DFT results

Crystal & Case & Theory & Remark & Result \\
\hline
bare CoSi2(111), ending in a Si-Co-Si trilayer & intact adsorbed HCOOH, coverage 0.91 per nm² & r2SCAN on r2SCAN+rVV10 geometries & at best metastable, as a reacted form is lower & work function with the adsorbate 4.37 eV \\
gas-phase reaction Rh(thd)3 + NH3 → Rh(NH2)(thd)2 + Hthd & thd: 2,2,6,6-tetramethyl-3,5-heptanedionato & r2SCAN-D4//PBE0-D3(BJ) & not checked against measurements & reaction enthalpy at 298 K 164.2 kJ/mol \\
β-Si$_{3}$N$_{4}$(0001) with mixed OH/NH termination (6.0 and 6.0 groups per nm², respectively) & reaction O-H* + MoO2(acac)2 → O-MoO(OH)(acac)2* (MoO2(acac)2 = bis(acetylacetonato)dioxomolybdenum), in-plane cell area 1.50 nm², pressure of the gas 10 Pa & transition-state theory on HSE06-D3(BJ)//r2SCAN+rVV10 & r2SCAN+rVV10 missed its lab check on sticking probabilities; a higher saddle may lie on the way; an unconfirmed saddle; from a constrained structure, not a true saddle; the slab has a lower form; with estimated vibrations & log10 of the rate constant of the reaction from the adsorbed state in s⁻¹ (250 °C) -1.4 \\
Mo((CH3)3CN)2(HN(CH3)2)(N(CH3)2)(NH2) adsorbed on Mo/N-terminated β-Mo2N(001) & - & rev-vdW-DF2 & this method missed its lab check; some starts fell apart, so it may be short-lived & formation energy (against Mo(s), CH4(g), NH3(g) and H2(g)) 4.75 eV \\
Si(001) 2×1 surface without co-adsorbates & reaction GeH2* → GeH* + H* (decomposition of an adsorbed fragment; the group's H moves to a surface Si atom that is two bonds from its site) bridging the two atoms of one dimer (Si and Si), cell cross-section 2.36 nm² parallel to the surface & r2SCAN+rVV10 & - & H-Si distance at the transition state (a bond that the reaction forms) 1.73 Å; Ge-H distance at the transition state (a bond that the reaction breaks) 1.95 Å; lower bound on the transition state's imaginary frequency 796 cm-1 \\
CH$_{3}$CH(CH$_{2}$)NC(CH$_{2}$)N* dissociation to CH$_{3}$C(CH$_{2}$)NC(CH$_{2}$)N* + H* on the NiSi(111) surface exposing both Ni and Si & - & optB88-vdW//rev-vdW-DF2 & the same calculation in rev-vdW-DF2 missed its lab check; a much lower path may exist & activation barrier from the adsorbed reactant 1.31 eV \\
a free-standing (-101) film of 8 cation layers cut from monoclinic (P21/c) HfO2 & with 1 × (O replaced by NH) on each face per 35 Å² cell & r2SCAN+rVV10 & not checked against measurements & mean bond length of NH bound to 2 cations (at the surface) 2.10 Å; mean Bader charge of NH bound to 2 cations (at the surface) -1.18 e; mean bond length of O bound to 3 cations (at the surface) 2.10 Å; mean Bader charge of O bound to 3 cations (at the surface) -1.30 e \\
4H-CSi & Fe at the Si position (Fe$_{\mathrm{Si}}$), hexagonal Si position in the 4H lattice, charge q = -1, 5 unpaired e⁻, free-carrier scattering omitted, defects at 1E20/cm3 & HSE06 (partly with r2SCAN force constants) + T-matrix and Boltzmann transport & the same calculation in r2SCAN missed its lab check on dopants that give free carriers; the defect's scattering is probably a little low; leaves out scattering by the defect's spin or reorientation & lattice thermal conductivity at 300 K (perpendicular to c) 252 W/(m K); lattice thermal conductivity at 300 K (along c) 222 W/(m K) \\
low-density a-InGaZnO$_{4}$ (ρ = 5.24 g/cm³) & O atom (bonded to 1 In and 3 Zn at 1.88 to 2.20 Å), quenched structure 3, no defects & r2SCAN & such values missed their lab check; a learned potential made the glass & quadrupole coupling C_Q of ¹⁷O -2.59 MHz; field-gradient asymmetry η 0.72 \\
N at an interstitial site in a stack of orthorhombic Hf$_{0.5}$Zr$_{0.5}$O$_{2}$ between two W(001) contacts & distance to the outermost electrode plane 1.5 Å, interface 1, sheet density 7.5×10¹³ cm⁻² & HSE06 & one site in one model; another form of the defect shifts it differently; only its sign was checked against measurements & shift of the electron barrier (positive if the effective work function rises) -0.11 eV \\
gaseous WOCl4(SMe2)⁻ & doublet, anion of: tetrachloro(dimethyl sulfide)oxotungsten & ωB97X-D3(BJ) & - & smallest Cl-W-O angle 99 degrees; largest Cl-W-O angle 102 degrees; smallest Cl-W-S angle 79 degrees; largest Cl-W-S angle 80 degrees; O-W-S angle 179 degrees \\
adlayer of NbCp on Si-terminated NbSi2(10-12) & 1.53 nm² of surface per periodic cell & rev-vdW-DF2 & not checked against measurements & mean formation energy per adsorbate (0.7 per nm², against Nb(s), CH4(g) and H2(g)) 3.27 eV; mean formation energy per adsorbate (1.3 per nm², against Nb(s), CH4(g) and H2(g)) 3.34 eV \\
monoclinic (P21/c) HfO2 with Y on 12.5% of the cation sites and compensating vacancies on 3.12% of the O sites & stress-free, one quasi-random Hf28Y4O62 cell & HSE06 on r2SCAN+rVV10 geometries & not checked against measurements & calculated band gap (counting any defect levels) 5.29 eV \\
amorphous Al$_{2}$O$_{3}$ with 7.2 OH/nm² & reaction O-H* + Hf(NMe2)4 → O-Hf(NMe2)3* + HNMe2 (Hf(NMe2)4 = tetrakis(dimethylamido)hafnium) at a full inhibitor layer of aniline (bound by aniline + OH* → C6H6N* + H2O; 4.5 per nm²), in-plane cell area 1.11 nm², pressure of the gas 10 Pa & transition-state theory on ωB97M-V//r2SCAN+rVV10 & not checked against measurements; from a constrained structure, not a true saddle; one patch of a glass that a learned potential made; the slab has a lower form; with estimated vibrations & log10 of the rate constant of the reaction from the adsorbed state in s⁻¹ (250 °C) -84.4 \\
C–O cleavage step CO(a) → C(a) + O(a) on the Ru(0001) facet precovered by CO at a surface density of 9.8 per nm² & 1.02 nm² of surface per periodic cell & RPBE//rev-vdW-DF2 & not checked against measurements & reaction energy (each species adsorbed separately) 0.82 eV \\
Si0.5Ge0.5(100)-(2×1), with one H on each dimer atom & etch step (*Ge)(*GeH)(*Si)SiH + HCl(g) → (*Ge)(*Si)SiHCl + *GeH2 (HCl breaking the Si-Ge dimer bond), at a site where one Si atom starts bonded to H at 1.49, Si at 2.36, Ge at 2.40, Ge at 2.45 Å, 1.22 nm² cell & r2SCAN+rVV10 & one random arrangement of the alloy & zero-point correction to the adsorption energy before reaction 0.03 eV; zero-point correction to the reaction energy (from the separated reactants to the product) 0.06 eV \\